DFT results

Compound & System & Theory & Remark & Result \\
\hline
cyclo[C(C(CH)(CH3))CHCHC(CH2)CHCH]* → cyclo[C(C(C)(CH3))CHCHC(CH2)CHCH]* + H* on Ru(0001) & - & r²SCAN+rVV10//rev-vdW-DF2 & not checked against measurements & reaction energy with each species adsorbed separately -0.38 eV \\
the reaction Mo(OH)Cl4* + H* → MoCl4* + H2O* on Mo(110) & - & rev-vdW-DF2 & this method puts whole depositions too far uphill & reaction energy with each species adsorbed separately 0.41 eV \\
OH-terminated amorphous HfO2 (6.7 OH nm⁻²) & reaction O-H* + Hf(NMe2)4 → O-Hf(NMe2)3* + HNMe2 (Hf(NMe2)4 = tetrakis(dimethylamido)hafnium) at a full inhibitor layer of trichloro(propyl)silane (bound by Si(nPr)Cl3 + H* → SiC3H7Cl2* + HCl; 2.5 per nm²), less one molecule per cell,, cell footprint 1.19 nm² & HSE06-D3(BJ)//r²SCAN+rVV10 & not checked against measurements; a surface atom is drawn up, over an unknown barrier; one patch of a glass that a learned potential made & E(adsorbed products) − E(separated reactants) -1.26 eV; reaction energy including product desorption, relative to the separated reactants -0.55 eV \\
SiH3F* → SiH2F* + H* on W(110) & - & optB88-vdW//rev-vdW-DF2 & not checked against measurements & reaction energy with each species adsorbed separately -0.33 eV \\
hydrogen-covered silicon (001)-2×1 surface containing rebonded SB steps & reaction H* + H* → H2(g) (recombinative desorption) at two neighbouring rebonded atoms at a step's foot (Si-H and Si-H), cell cross-section 4.73 nm² parallel to the surface & rev-vdW-DF2//r²SCAN+rVV10 & not checked against measurements & energy of reaction to the separated products 2.26 eV; surface reaction energy excluding product desorption 2.20 eV; energy cost of desorbing the gaseous product from the surface 0.06 eV \\
CHCHCCH* decomposition to C2H2* + CHC* on an Si-terminated IrSi(011) slab with axes labelled so that b < a < c & - & rev-vdW-DF2 & not checked against measurements & reaction energy with each species adsorbed separately 0.89 eV \\
elementary step CH2NH* + * → CH2N* + H* on C54-TiSi2(111) with Si termination & - & r²SCAN+rVV10//rev-vdW-DF2 & not checked against measurements & reaction energy with each species adsorbed separately 0.40 eV \\
NH2/NH-terminated amorphous Si3N4 (4.3 NH2/nm², 4.3 NH/nm²) & reaction N-H* + Ru(tmm)(CO)3 → N-Ru(CO)3(tmm·H)* (Ru(tmm)(CO)3 = tricarbonyl(trimethylenemethane)ruthenium) at a full inhibitor layer of dichlorodimethylsilane (bound by SiMe2Cl2 + H* → SiC2H6Cl* + HCl; 2.6 per nm²), less one molecule per cell,, cell footprint 1.16 nm² & optB88-vdW//r²SCAN+rVV10 & not checked against measurements; its edge-sharing tetrahedra may be unusually reactive; one patch of a glass that a learned potential made; the slab has a lower form & E(adsorbed products) − E(separated reactants) -0.15 eV \\
bond scission of adsorbed SiH2N(CH3)2 that gives N(CH3)2* and SiH2* on the Si-terminated (10-12) surface of TaSi2 & - & RPBE//rev-vdW-DF2 & not checked against measurements & reaction energy with each species adsorbed separately 0.04 eV \\
reaction Ir(CH2CHCHCH2)(Cp)* → Ir(Cp)* + CH2CHCHCH2* on Ir(211) & - & rev-vdW-DF2 & this method puts whole depositions too far uphill & reaction energy with each species adsorbed separately -1.85 eV \\
dissociation of adsorbed TaF into adsorbed Ta and F on Al-terminated Al3Ta(110) & - & RPBE//rev-vdW-DF2 & this method puts whole depositions too far uphill & reaction energy with each species adsorbed separately 0.83 eV \\
dissociation step *Al(CH3)2I → *Al(CH3)I + *CH3 on the (111) facet of Cu & - & RPBE//rev-vdW-DF2 & this method puts whole depositions too far uphill; a bond is so stretched that an adsorbate may be little more than its pieces & reaction energy with each species adsorbed separately 0.54 eV \\